First-principles data

## adsorbed CH3NH2 on Ru(10-15)
rev-vdW-DF2 results
shortest bond from adsorbate N to surface Ru: 2.17 Å
C-H bond length within the adsorbate: 1.10 Å
C-N bond length within the adsorbate: 1.48 Å
N-H bond length within the adsorbate: 1.03 Å

## HNEt2 adsorbed on bare RuAl(110), coverage 1.00 per nm², intact
vdW-DF2 results
shortest bond from adsorbate N to surface Ru: 2.55 Å

## aniline adsorbed on bare RuO2(110), molecularly adsorbed at 0.85 per nm²
rev-vdW-DF2 results
shortest bond from adsorbate N to surface Ru: 2.20 Å